{"formula": "Cd2Ca2P2Te", "sg": "R-3m, No. 166", "xc": "r2SCAN+rVV10 with independent particles and r2SCAN+rVV10's gap, where absorption reaches 1 per μm", "E(α = 1 μm⁻¹) [eV]": 1.61}
{"formula": "NbS2I2", "sg": "C2/m, No. 12", "xc": "an independent-particle absorption spectrum (r2SCAN+D3, shifted to HSE06's gap)", "remark": "by direct transitions alone, 0.44 eV above the indirect gap", "E(α = 1 μm⁻¹) [eV]": 2.60}
{"formula": "VCs2OF5", "sg": "I4mm, No. 107", "case": "gap: HSE06, wavelength: 589, thickness: 500", "xc": "PBEsol with independent particles and HSE06's gap, where absorption reaches 1 per μm", "E(α = 1 μm⁻¹) [eV]": 5.84}
{"formula": "SbSCl", "sg": "Pna21", "xc": "r2SCAN+D4 with independent particles and r2SCAN+D4's gap, where absorption reaches 1 per μm", "remark": "by direct transitions alone, 0.38 eV above the indirect gap", "E(α = 1 μm⁻¹) [eV]": 2.34}
{"formula": "cubic antiperovskite Ca3SbN", "xc": "r2SCAN with independent particles and HSE06's gap, where absorption reaches 1 per μm", "E(α = 1 μm⁻¹) [eV]": 1.12}
{"formula": "SrBr2F", "sg": "I4/mmm, No. 139", "xc": "r2SCAN+rVV10 with independent particles and HSE06's gap, where absorption reaches 1 per μm", "remark": "by direct transitions alone, 2.32 eV above the indirect gap", "E(α = 1 μm⁻¹) [eV]": 5.32}
{"formula": "Cd3SrO4", "sg": "Cmmm, No. 65", "xc": "r2SCAN with independent particles and r2SCAN's gap, where absorption reaches 1 per μm", "E(α = 1 μm⁻¹) [eV]": 1.48}
{"formula": "hexagonal tripotassium antimonide", "xc": "r2SCAN+rVV10 with independent particles and r2SCAN+rVV10's gap, where absorption reaches 1 per μm", "remark": "by direct transitions alone, 0.11 eV above the indirect gap", "E(α = 1 μm⁻¹) [eV]": 0.90}
{"formula": "CdLi4P2", "sg": "R3m, No. 160", "xc": "r2SCAN+rVV10 with independent particles and r2SCAN+rVV10's gap, where absorption reaches 1 per μm", "E(α = 1 μm⁻¹) [eV]": 1.58}
{"formula": "SeBr2Cl2", "sg": "I-42m, No. 121", "xc": "r2SCAN+rVV10 with independent particles and HSE06's gap, where absorption reaches 1 per μm", "remark": "by direct transitions alone, 0.17 eV above the indirect gap", "E(α = 1 μm⁻¹) [eV]": 3.40}
{"formula": "ThTe2Br2", "sg": "P-1, No. 2", "case": "gap: HSE06, wavelength: 589, thickness: 500", "xc": "r2SCAN with independent particles and HSE06's gap, where absorption reaches 1 per μm", "remark": "by direct transitions alone, 0.11 eV above the indirect gap", "E(α = 1 μm⁻¹) [eV]": 1.89}
{"formula": "rock-salt caesium fluoride", "sg": "Fm-3m, No. 225", "case": "gap: own, wavelength: 589, thickness: 500", "xc": "r2SCAN with independent particles and r2SCAN's gap, where absorption reaches 1 per μm", "remark": "by direct transitions alone, 0.38 eV above the indirect gap", "E(α = 1 μm⁻¹) [eV]": 6.52}
{"formula": "YOBr3", "sg": "Cmc2_1, No. 36", "xc": "r2SCAN+rVV10 with independent particles and HSE06's gap, where absorption reaches 1 per μm", "remark": "0.81 eV above the gap", "E(α = 1 μm⁻¹) [eV]": 3.12}
{"formula": "MgTiRuSn", "sg": "F-43m", "xc": "an independent-particle absorption spectrum (r2SCAN, shifted to HSE06's gap)", "E(α = 1 μm⁻¹) [eV]": 1.55, "ion-clamped dielectric constant within the independent-particle approximation (IPA)": 20.18, "zero-frequency birefringence at the independent-particle level": 0.000, "independent-particle refractive index in the long-wavelength limit": 4.49, "polarization anisotropy of the absorption onset [eV]": 0.00, "calculated absorption onset offset E_onset − E_g [eV]": 0.21}
{"formula": "K4HfTe4", "sg": "Pnma", "xc": "r2SCAN+rVV10 with independent particles and HSE06's gap, where absorption reaches 1 per μm", "remark": "by direct transitions alone, 0.05 eV above the indirect gap", "E(α = 1 μm⁻¹) [eV]": 3.30}
{"formula": "ordered GeI1.5Br0.5", "sg": "R-3m, No. 166", "xc": "r2SCAN+rVV10 with independent particles and r2SCAN+rVV10's gap, where absorption reaches 1 per μm", "remark": "by direct transitions alone, 0.42 eV above the indirect gap", "E(α = 1 μm⁻¹) [eV]": 2.42}
{"formula": "uranyl dibromide", "sg": "Cmmm, No. 65", "xc": "an independent-particle absorption spectrum (r2SCAN+D4, shifted to HSE06's gap)", "remark": "by direct transitions alone, 0.25 eV above the indirect gap", "E(α = 1 μm⁻¹) [eV]": 3.30}
{"formula": "ScHgCsSe3", "sg": "Cmcm, No. 63", "case": "gap: own, wavelength: 2000, thickness: 500", "xc": "r2SCAN+rVV10 with independent particles and r2SCAN+rVV10's gap, where absorption reaches 1 per μm", "E(α = 1 μm⁻¹) [eV]": 1.86}
{"formula": "BeCaB2O5", "sg": "I-4, No. 82", "case": "gap: HSE06, wavelength: 589, thickness: 500", "xc": "r2SCAN with independent particles and HSE06's gap, where absorption reaches 1 per μm", "remark": "by direct transitions alone, 0.86 eV above the indirect gap", "E(α = 1 μm⁻¹) [eV]": 6.72}
{"formula": "Tc4O11F6", "sg": "P-1, No. 2", "case": "gap: G0W0, wavelength: 589, thickness: 500", "xc": "r2SCAN+rVV10 with independent particles and G0W0's gap, where absorption reaches 1 per μm", "remark": "by direct transitions alone, 0.04 eV above the indirect gap", "E(α = 1 μm⁻¹) [eV]": 3.74}
{"formula": "Ba2ZrS4", "sg": "I4/mmm", "xc": "r2SCAN with independent particles and r2SCAN's gap, where absorption reaches 1 per μm", "remark": "by direct transitions alone, 0.33 eV above the indirect gap", "E(α = 1 μm⁻¹) [eV]": 1.25}
{"formula": "double perovskite LiSr2ReO6", "sg": "Fm-3m", "xc": "r2SCAN with independent particles and HSE06's gap, where absorption reaches 1 per μm", "remark": "by direct transitions alone, 0.36 eV above the indirect gap", "E(α = 1 μm⁻¹) [eV]": 3.43}
{"formula": "AuNa2Sb", "sg": "Cmcm, No. 63", "xc": "r2SCAN+rVV10 with independent particles and HSE06's gap, where absorption reaches 1 per μm", "remark": "by direct transitions alone, 0.37 eV above the indirect gap", "E(α = 1 μm⁻¹) [eV]": 1.03}
{"formula": "niobium oxydibromide", "sg": "C2, No. 5", "case": "gap: HSE06, wavelength: 589, thickness: 500", "xc": "r2SCAN+rVV10 with independent particles and HSE06's gap, where absorption reaches 1 per μm", "remark": "by direct transitions alone, 0.33 eV above the indirect gap", "E(α = 1 μm⁻¹) [eV]": 2.11}
{"formula": "alpha-SnS", "sg": "Pnma", "xc": "r2SCAN with independent particles and vdW-DF3-opt2's gap, where absorption reaches 1 per μm", "remark": "by direct transitions alone, 0.29 eV above the indirect gap", "E(α = 1 μm⁻¹) [eV]": 1.08}
{"formula": "CdAc2O4", "sg": "I4/mmm, No. 139", "xc": "r2SCAN with independent particles and HSE06's gap, where absorption reaches 1 per μm", "remark": "by direct transitions alone, 1.96 eV above the indirect gap", "E(α = 1 μm⁻¹) [eV]": 3.14}
{"formula": "In3SnPSe3", "sg": "P3m1", "xc": "an independent-particle absorption spectrum (r2SCAN, shifted to HSE06's gap)", "E(α = 1 μm⁻¹) [eV]": 0.97, "ion-clamped dielectric constant within the independent-particle approximation (IPA)": 8.92, "calculated absorption onset offset E_onset − E_g [eV]": 0.09}
{"formula": "calcium imide", "sg": "R3m, No. 160", "case": "gap: HSE06, wavelength: 589, thickness: 500", "xc": "r2SCAN with independent particles and HSE06's gap, where absorption reaches 1 per μm", "remark": "by direct transitions alone, 0.88 eV above the indirect gap", "E(α = 1 μm⁻¹) [eV]": 3.98}
{"formula": "thortveitite-type magnesium diarsenate", "xc": "an independent-particle absorption spectrum (r2SCAN, shifted to HSE06's gap)", "E(α = 1 μm⁻¹) [eV]": 5.58, "ion-clamped dielectric constant within the independent-particle approximation (IPA)": 2.90, "Abbe number": 56.1, "polarization anisotropy of the absorption onset [eV]": 0.76, "calculated absorption onset offset E_onset − E_g [eV]": 0.06}
{"formula": "HgBaO2", "sg": "R-3m, No. 166", "xc": "r2SCAN+rVV10 with independent particles and HSE06's gap, where absorption reaches 1 per μm", "E(α = 1 μm⁻¹) [eV]": 4.06}
{"formula": "antimony selenide iodide", "sg": "P3m1, No. 156", "case": "gap: own, wavelength: 589, thickness: 500", "xc": "r2SCAN+D4 with independent particles and r2SCAN+D4's gap, where absorption reaches 1 per μm", "remark": "by direct transitions alone, 0.07 eV above the indirect gap", "E(α = 1 μm⁻¹) [eV]": 1.46}
{"formula": "Rb3Au3Sb2", "sg": "R-3m", "xc": "r2SCAN+rVV10 with independent particles and r2SCAN+rVV10's gap, where absorption reaches 1 per μm", "remark": "by direct transitions alone, 0.33 eV above the indirect gap", "E(α = 1 μm⁻¹) [eV]": 1.61}